With r2SCAN, we obtain for dissolved Ir in RuTi in Pm-3m (rich limits set by the pure elements or spontaneous vacancies, ignoring other compounds) (remark: this method missed its lab check; this route is in doubt) an equilibrium activation energy of diffusion by Ru vacancies, from its most stable site (Ru-rich) of 7.64 eV, an equilibrium activation energy of diffusion by Ti vacancies, from its most stable site (Ru-rich) of 5.95 eV, an equilibrium activation energy of diffusion by Ru vacancies, from its most stable site (Ti-rich) of 5.95 eV and an equilibrium activation energy of diffusion by Ti vacancies, from its most stable site (Ti-rich) of 11.04 eV.